First-principles data

When MoCoB (Pnma) is calculated with the RPA on formation and cohesion (on r2SCAN's orbitals), the atomisation energy per atom within the random phase approximation (RPA) is 5.79 eV per atom. We ran r²SCAN on the (210) surface of LiSrAs (Pnma) and found that its valence band maximum below the vacuum level is 3.9 eV. We ran r²SCAN on a (131)-oriented ZnRuO4 surface (Cmmm) and found that its work function is 6.3 eV. We ran r²SCAN on YCu4In (F-43m) and found that its ΔHf is -0.3 eV per atom.